HSE06 on r²SCAN geometries gives an O atom (bonded to 3 In; to 4 In without the defect; 3.02 Å from the defect) at an O vacancy holding two H (charge +2; as one H on metal and a hydroxyl; the missing O was bonded to 1 In, 1 Ga and 1 Zn; nearest metals Ga at 1.8 Å, Zn at 2.1 Å, In at 2.1 Å, Ga at 3.0 Å and Zn at 3.6 Å) in amorphous In-Ga-Zn oxide (In:Ga:Zn = 2:1:1) (remark: such values missed their lab check; a learned potential made the glass; includes a lasting rearrangement of the glass) a C_Q(¹⁷O) of 4.29 MHz. LAK on r²SCAN geometries predicts that an O atom (bonded to 2 In and 2 Zn; 3.37 Å from the defect) (the lower in coupling of 2 such) at an O vacancy holding one H (charge +1; as H on metal; the missing O was bonded to 3 In; nearest metals In at 2.1 Å, In at 2.2 Å, In at 2.6 Å, Zn at 3.3 Å and Zn at 3.5 Å) in amorphous 3:1:2 indium-gallium-zinc oxide (remark: such values missed their lab check; a learned potential made the glass) has a C_Q(¹⁷O) of -1.72 MHz. r2SCAN gives an O atom (bonded to 1 In, 1 Ga and 2 Zn; to 1 In, 1 Ga and 1 Zn without the defect; 2.86 Å from the defect) at interstitial H (charge -1; as H on metal; nearest metals Zn at 1.7 Å, In at 2.0 Å, Ga at 2.5 Å, Zn at 3.0 Å and In at 3.1 Å) in amorphous 4:2:3 indium-gallium-zinc oxide (remark: such values missed their lab check; a learned potential made the glass; usually not the lowest form at this charge; includes a lasting rearrangement of the glass) a C_Q(¹⁷O) of -2.04 MHz and an asymmetry parameter η of the electric field gradient tensor of 0.52. LAK on r²SCAN geometries predicts that an O atom (bonded to 1 In and 2 Ga; 2.95 Å from the defect) at interstitial H (charge -1; as a hydroxyl; nearest metals Zn at 2.5 Å, Ga at 2.6 Å, In at 2.8 Å, In at 2.9 Å and In at 3.0 Å) in amorphous In-Ga-Zn oxide (In:Ga:Zn = 2:3:1) (remark: such values missed their lab check; a learned potential made the glass; metals trap two of the electrons, and in HSE06 such forms are almost never as stable as charge +1; includes a lasting rearrangement of the glass) has a C_Q(¹⁷O) of 4.39 MHz. HSE06 on r²SCAN geometries gives an O atom (bonded to 1 In, 1 Ga and 2 Zn; 3.09 Å from the defect) at an O vacancy (charge 0; the missing O was bonded to 1 Ga and 2 Zn; nearest metals Ga at 1.6 Å, Zn at 1.7 Å, Zn at 1.7 Å, Zn at 3.0 Å and Zn at 3.2 Å) in amorphous 5:1:3 indium-gallium-zinc oxide (remark: such values missed their lab check; a learned potential made the glass) a C_Q(¹⁷O) of 2.82 MHz. LAK on r²SCAN geometries gives an O atom (bonded to 3 Ga; 2.12 Å from the defect) at interstitial H (charge -1; as a hydroxyl; nearest metals Ga at 2.3 Å, Ga at 2.5 Å, Ga at 2.6 Å, Ga at 2.9 Å and Ga at 3.2 Å) in amorphous Ga<sub>2</sub>O<sub>3</sub> (a-Ga<sub>2</sub>O<sub>3</sub>) (remark: such values missed their lab check; a learned potential made the glass; metals trap two of the electrons, and in HSE06 such forms are almost never as stable as charge +1; includes a lasting rearrangement of the glass) a C_Q(¹⁷O) of 4.81 MHz. HSE06 on r²SCAN geometries gives an O atom (neighbours Ga at 1.83 Å (which has 4 O), In at 2.03 Å (5 O), In at 2.26 Å (5 O); 2.41 Å from the defect) at interstitial H (charge -1; as H on metal; nearest metals Ga at 1.8 Å, In at 1.9 Å, Ga at 2.8 Å, In at 3.1 Å and In at 3.3 Å) in amorphous In-Ga-Zn oxide (In:Ga:Zn = 2:2:1) (remark: such values missed their lab check; a learned potential made the glass; usually not the lowest form at this charge) a C_Q(¹⁷O) of 4.77 MHz and an asymmetry parameter η of the electric field gradient tensor of 0.61. LAK on r²SCAN geometries predicts that an O atom (bonded to 1 In, 1 Ga and 1 Zn at 1.82 to 2.13 Å) in non-crystalline InGaZnO<sub>4</sub> formed by cooling at 3 kelvin per picosecond (pristine, quenched model 3) (remark: such values missed their lab check; a learned potential made the glass) has a C_Q(¹⁷O) of 4.26 MHz. r2SCAN gives an O atom (bonded to 2 In and 1 Ga; 3.66 Å from the defect) at an O vacancy (charge +2; the missing O was bonded to 2 In and 2 Ga; nearest metals In at 2.1 Å, Ga at 2.4 Å, Ga at 2.5 Å, In at 2.5 Å and Ga at 3.6 Å) in amorphous In-Ga oxide (In:Ga = 1:2) (remark: such values missed their lab check; a learned potential made the glass) a C_Q(¹⁷O) of 3.64 MHz and an asymmetry parameter η of the electric field gradient tensor of 0.71. LAK on r²SCAN geometries predicts that an O atom (bonded to 3 In; 2.95 Å from the defect) at an O vacancy holding one H (charge -1; as H on metal; the missing O was bonded to 2 In and 1 Ga; nearest metals Ga at 2.0 Å, In at 2.7 Å, In at 3.0 Å, In at 3.1 Å and In at 3.4 Å) in amorphous 10:1:1 indium-gallium-zinc oxide (remark: such values missed their lab check; a learned potential made the glass; it may ionize in a larger cell; metals trap two of the electrons, and in HSE06 such forms are almost never as stable as charge +1; includes a lasting rearrangement of the glass) has a C_Q(¹⁷O) of 5.95 MHz. r2SCAN gives an O atom (bonded to 3 Ga and 1 Zn; to 2 Ga and 1 Zn without the defect; 2.18 Å from the defect) at an O vacancy (charge +2; the missing O was bonded to 2 Ga and 1 Zn; nearest metals Ga at 1.9 Å, Ga at 2.0 Å, Zn at 2.2 Å, Zn at 3.1 Å and Ga at 3.2 Å) in amorphous Ga-Zn oxide (Ga:Zn = 1:1) (remark: such values missed their lab check; a learned potential made the glass) a C_Q(¹⁷O) of -3.33 MHz and an asymmetry parameter η of the electric field gradient tensor of 0.47. r2SCAN predicts that an O atom (bonded to 3 In and 1 Zn at 2.06 to 2.20 Å) in amorphous 4:1:1 indium-gallium-zinc oxide (pristine, quenched model 3) (remark: such values missed their lab check; a learned potential made the glass) has a C_Q(¹⁷O) of 2.96 MHz and an asymmetry parameter η of the electric field gradient tensor of 0.45.